According to r2SCAN+U, Na2CaUCl8 in P2/m has an energy of formation of -2.23 eV per atom.

At the r2SCAN meta-GGA level, Ni$_3$Ga$_2$Te$_2$ in R-3m, rhombohedral shows an energy of formation of -0.05 eV per atom.

According to r2SCAN meta-GGA, BiF4 in I41/amd has an energy of formation of -2.15 eV per atom.

At the r2SCAN+U level, Bi$_2$MgMnO$_6$ in P2$_1$/c, monoclinic shows an energy of formation of -1.86 eV per atom.

According to r2SCAN meta-GGA, ErIr₂Si₂ (erbium iridium silicide) in I4/mmm has an energy of formation of -1.18 eV per atom.

At the r2SCAN meta-GGA level, Sn$_2$GeAsP$_2$ in Fmm2, orthorhombic shows an energy of formation of 0.03 eV per atom.

According to r2SCAN meta-GGA, Mo$_5$NiRh$_6$ in Immm, orthorhombic has an energy of formation of -0.14 eV per atom.

According to r2SCAN+rVV10, C$_{16}$H$_{12}$N$_2$O$_5$Pb in C2/c, monoclinic has an energy of formation of -0.30 eV per atom.

According to r2SCAN+rVV10, C$_{12}$H$_{10}$BrCuN$_6$ in P-1, triclinic has an energy of formation of 0.02 eV per atom.

At the r2SCAN meta-GGA level, Hf2CuBi3 in P-4m2 shows an energy of formation of -0.08 eV per atom.

At the r2SCAN meta-GGA level, BaCuAl$_2$ in R3m, rhombohedral shows an energy of formation of -0.25 eV per atom.

According to r2SCAN+rVV10, Ba4Sn2Bi5 in P2/m has an energy of formation of -0.82 eV per atom.

At the r2SCAN meta-GGA level, Ta4V2Si5 in Ibam shows an energy of formation of -0.61 eV per atom.

At the r2SCAN+U level, CoPO$_4$ in P2$_1$, monoclinic shows an energy of formation of -1.88 eV per atom.

At the r2SCAN+U level, Sr$_2$AlV$_{11}$O$_{22}$ in Amm2, orthorhombic shows an energy of formation of -2.69 eV per atom.

At the r2SCAN meta-GGA level, ZrV$_2$Ga$_2$ in I4/mmm, tetragonal shows an energy of formation of -0.41 eV per atom.

At the r2SCAN meta-GGA level, Y$_2$Au$_4$InGa$_3$ in P-4m2, tetragonal shows an energy of formation of -0.64 eV per atom.

According to r2SCAN meta-GGA, V3Ni2N in P4132 has an energy of formation of -0.61 eV per atom.

At the r2SCAN+rVV10 level, Cu(NO$_3$)$_2$ in P-1, triclinic shows an energy of formation of -0.41 eV per atom. In the lab, Cu(NO3)2 (phase not stated) shows a formation enthalpy of -73.4 kcal/mol (298 K).

At the r2SCAN meta-GGA level, NbW4 in C2/m shows an energy of formation of -0.05 eV per atom.

At the r2SCAN meta-GGA level, Ti$_5$Rh$_4$Cu in P4/mmm, tetragonal shows an energy of formation of -0.64 eV per atom.

According to r2SCAN+rVV10, CsScAmSe$_5$ in Cmcm, orthorhombic has an energy of formation of -1.51 eV per atom.

At the r2SCAN meta-GGA level, RbMgInF6 in Imma shows an energy of formation of -3.22 eV per atom.

At the r2SCAN meta-GGA level, CaPdSb in Pnma, orthorhombic shows an energy of formation of -1.01 eV per atom.